We ran HISS + transition-state theory with a kT/h prefactor on a Si dangling bond (backed by two Si and one Ge, a centre of the Pb family) near the interface of SiO2/Si0.5Ge0.5(001) interface with the Si0.5Ge0.5 strained to Si (0.9 Å into the Si0.5Ge0.5 from interface 1, total charge 0, reaction: Si• + HCl → Si-Cl + H) (remark: one path at one site in one model; a route with other bond changes is lower; the released atom ends up bonded, not free; the products have a lower arrangement; not checked against measurements) and found that its log10 k_r (s⁻¹, ZPE-corrected, T = 125 °C) is 1.4 and its log10 k_r (s⁻¹, ZPE-corrected, T = 400 °C) is 6.3.
We ran HSE06 + transition-state theory with a kT/h prefactor on a Ge dangling bond (backed by two Ge and one O) near the interface of GeO2 on Ge(001) (0.9 Å into the Ge from interface 1, total charge 0, reaction: among the atoms of Ge-H + HCl, a step that breaks Ge-H and O-H and forms Ge-Cl and H-H) (remark: one path at one site in one model; a more direct path may be much lower; the products have a lower arrangement; not checked against measurements) and found that its log10 k_r (s⁻¹, ZPE-corrected, T = 125 °C) is 11.0 and its log10 k_r (s⁻¹, ZPE-corrected, T = 400 °C) is 12.0.